{"formula": "Sc₄Sb₂PS", "sg": "P2/m, monoclinic", "case": "neutral antimony vacancy (site 1 of 2), 32 atoms/cell", "xc": "r²SCAN", "average outward movement of the atoms coordinating the defect site [angstrom]": 0.035, "maximum host-atom displacement [angstrom]": 0.049}
{"formula": "VCoNi₂Si₅", "sg": "Imm2, orthorhombic", "case": "(1 0 0) surface, 7.6 Å thin film", "xc": "HSE", "calculated VBM–CBM gap [eV]": 0.0}
{"formula": "Ca3Au4Zn7", "sg": "P-1", "case": "neutral Zn vacancy (next to 4 Au, 4 Ca and 3 Zn), 28-atom cell, from the pure elements", "xc": "rev-vdW-DF2", "remark": "doubtful: it includes the strain energy of another functional's geometry", "formation energy E_f [eV]": 0.7}
{"formula": "CoRh3Te4Br4", "sg": "R3m", "xc": "HSE", "hole conductivity effective mass (directional harmonic mean) [m₀]": 1.004}
{"formula": "Nb₃IrPt₂", "sg": "P4/mmm, tetragonal", "case": "(1 1 0) surface, 4.0 Å thin film", "xc": "r²SCAN", "specific surface energy [J/m²]": 2.6}
{"formula": "RuN2", "sg": "Pnnm", "case": "C substituting for N, 25% C", "xc": "r²SCAN", "cell length a [angstrom]": 4.047, "unit cell dimension b [angstrom]": 4.837, "lattice constant c [angstrom]": 2.777, "average distance from the impurity site to its closest neighbour [angstrom]": 1.318, "ΔV_atom/V_atom [%]": 0.233}
{"formula": "LaNiIn", "sg": "P31m, trigonal", "case": "zinc incorporated on the indium sublattice, substituted fraction x = 1/9", "xc": "r²SCAN", "density of states within about 0.4 eV of the Fermi energy [states/eV per atom]": 0.687}
{"formula": "PtCoGe", "sg": "P3m1", "case": "(11-20) surface, 8.1 Å film", "xc": "HSE", "remark": "doubtful: it includes the strain energy of another functional's geometry", "specific surface energy [J/m²]": 0.7}
{"formula": "TaWCr2", "sg": "Fm-3m", "case": "(110) surface, 8.6 Å film", "xc": "rev-vdW-DF2", "remark": "doubtful: it includes the strain energy of another functional's geometry", "specific surface energy [J/m²]": 3.3}
{"formula": "Y₂VO₅", "sg": "C2/c, monoclinic", "case": "phosphorus incorporated on the vanadium sublattice, substituted fraction x = 1/4", "xc": "TASK", "net μ_spin per cell [μB]": 4, "maximum site-projected spin moment [μB]": 1.513}
{"formula": "Ga₂PSb", "sg": "Cm, monoclinic", "case": "(0 1 0) surface, 10.2 Å thin film", "xc": "HSE", "VBM depth below vacuum [eV]": 5.3}
{"formula": "SrHfO₃", "sg": "Cmcm, orthorhombic", "case": "cerium incorporated on the strontium sublattice (4-fold site), substituted fraction x = 1/8", "xc": "GGA-PBEsol", "cell length a [angstrom]": 8.083, "unit cell dimension b [angstrom]": 8.153, "lattice constant c [angstrom]": 8.193, "average nearest-neighbor distance at the 4-coordinate dopant site [angstrom]": 2.454, "ΔV_atom/V_atom [%]": -0.098}
{"formula": "BaZnOS", "sg": "Pca21", "case": "(100) surface, 9.4 Å film", "xc": "HSE", "mean nearest-neighbor separation [angstrom]": 2.175, "z_max − z_min of the slab's atomic positions [angstrom]": 7.052, "shortest interatomic contact [angstrom]": 1.875}
{"formula": "TiSn₄Se₁₀", "sg": "C2/m, monoclinic", "xc": "r²SCAN", "calculated VBM–CBM gap [eV]": 0.3}
{"formula": "Sr₃GeO", "sg": "Imma, orthorhombic", "xc": "r²SCAN", "calculated largest gap near EF [eV]": 0.470, "calculated occupied-unoccupied gap [eV]": 0.470}
{"formula": "Ta5NbMo6", "sg": "Immm", "case": "neutral B interstitial, 24-atom cell, from the pure elements", "xc": "SG4", "remark": "doubtful: it includes the strain energy of another functional's geometry", "formation energy E_f [eV]": 1.0}
{"formula": "Rb2CaCdF6", "sg": "Fm-3m", "case": "Al substituting for Cd, 1 in 4", "xc": "r²SCAN", "remark": "doubtful", "substitution energy [eV]": -1.6}
{"formula": "Ca₃Mg₄", "sg": "I4/mmm, tetragonal", "case": "(1 0 1) surface, 11.1 Å thin film", "xc": "TASK", "work function Φ [eV]": 3.0}
{"formula": "Nb₃TiC₂Sn₂", "sg": "P3m1, trigonal", "case": "neutral carbon vacancy (next to 6 Nb), 32 atoms/cell", "xc": "HSE", "density of states within about 0.4 eV of the Fermi energy [states/eV per atom]": 0.426}
{"formula": "CaMgF₄", "case": "(001) thin film, slab thickness of about 8 Å, indexed in the ordered cell, F atoms nearest the surface replaced with Br", "xc": "mBEEF", "calculated VBM–CBM gap [eV]": 5.2}
{"formula": "Sr₂CaAu", "sg": "Pnma, orthorhombic", "case": "(0 1 0) surface, 5.2 Å thin film", "xc": "r2SCAN+SOC", "work function Φ [eV]": 2.4}
{"formula": "MgBeSe2", "sg": "Cm", "case": "(010) surface, 5.8 Å film", "xc": "HSE", "specific surface energy [J/m²]": 0.5}
{"formula": "CuAsO₄", "sg": "C2/c, monoclinic", "case": "nitrogen incorporated on the oxygen sublattice (site 2 of 2), N doping level: 6.25%", "xc": "LDA+U", "net μ_spin per cell [μB]": 1, "maximum site-projected spin moment [μB]": 0.841}
{"formula": "Ga₂AlAs₃", "sg": "Cc, monoclinic", "case": "neutral aluminum self-interstitial, 48-atom supercell, referenced to the pure elements", "xc": "HSE", "remark": "doubtful: it includes the strain energy of another functional's geometry", "formation energy E_f [eV]": 3.4}